DFT results

Crystal; Case; Functional; Remark; Result
reduced-density amorphous InGaZnO4 (ρ = 5.24 g cm⁻³); "Zn atom (bonded to 3 O and 1 H; to 4 O without the defect; 1.72 Å from the defect) at interstitial H (charge -1; as H on metal; nearest metals Zn at 1.6 Å, Zn at 1.7 Å, Ga at 3.0 Å, In at 3.1 Å and Zn at 3.1 Å)"; r2SCAN; "not checked against measurements; a learned potential made the glass; usually not the lowest form at this charge; includes a lasting rearrangement of the glass; without the cell's charged background, about 0.2 eV higher per unit of positive charge; with the core hole its sign may differ"; "initial-state Zn 1s binding-energy shift (relative to its element's mean in the defect-free film) 0.00 eV; initial-state Zn 1s binding-energy shift (relative to the same atom without the defect) 0.08 eV"
amorphous SiO2 with an OH coverage of 4.1 nm⁻²; "etch step (*O)2SiF2 + HCl(g) + H2O(g) → (*O)SiClF2 + *OH + H2O(g) (HCl breaking the Si-O back bond, with H2O as the proton's relay; once the site has reacted with 1 HF), initial bond lengths at one Si site: Si–F 1.57 and 1.58 Å, Si–O 1.59 and 1.61 Å, cell area 1.45 nm²"; transition-state theory on HSE06-D3(BJ)//r2SCAN+rVV10; "r2SCAN+rVV10 missed its lab check on barriers; one patch of a glass that a learned potential made; one site of one small amorphous model; the products lie above the transition state; the surface is metastable, as it has a lower form"; "log10 of the rate constant of crossing the barrier in s⁻¹ (from the adsorbed state, 25 °C) -5.8; log10 of the rate constant of crossing the barrier in s⁻¹ (from the adsorbed state, 250 °C) 1.5; log10 of the rate constant of crossing the barrier in s⁻¹ (from the adsorbed state, 600 °C) 5.4"